Computed values

Within DFT (PBEsol), a single Ti adatom on Mo(100) (remark: the same calculation in r2SCAN+rVV10 missed its lab check on barriers) is found to have an activation energy for adatom hopping along the easiest direction of 0.781 eV.

Within RPBE, a single Cu self-adatom on Cu(110) under 1.5% biaxial tension (remark: not checked against measurements) is found to have an activation energy for adatom hopping along the easiest direction of 0.254 eV, a second-lowest directional hopping barrier for surface diffusion of 1.032 eV and an adatom–substrate atom exchange barrier of 0.339 eV.

Within RPBE, one Co ad-atom on Co(0001), θ_S = 1/4 (remark: not checked against measurements; the added element's arrangement is assumed) is found to have an activation energy for adatom hopping along the easiest direction of 0.569 eV.

a single Mo adatom on the Ru(0001) surface alloy with 25 at.% Zr in the outermost layer was studied in RPBE (remark: not checked against measurements; the added element's arrangement is assumed), where its activation energy for adatom hopping along the easiest direction equals 1.974 eV.

one W adatom on W(110) with substitutional Pb at x = 0.25 in the first atomic layer was studied in RPBE (remark: not checked against measurements; the adatom is metastable, as it's lower once it enters or rearranges the surface; it may sink or react before it hops; the added element's arrangement is assumed), where its activation energy for adatom hopping along the easiest direction equals 2.088 eV and its adatom–substrate atom exchange barrier equals 1.507 eV.

a single Rh adatom on Rh(111) with Cu in a quarter of its top layer was studied in DFT (PBEsol) (remark: not checked against measurements; the added element's arrangement is assumed), where its activation energy for adatom hopping along the easiest direction equals 0.350 eV.